Computed values

* H3PO4 (space group Cm, #8): r²SCAN+D3(BJ) (remark: doubtful) hole mass (harmonic mean over directions) 3.163 m_e
* Y2ScGaN4 (space group C2/m, #12): LDA hole mass (harmonic mean over directions) 0.497 m_e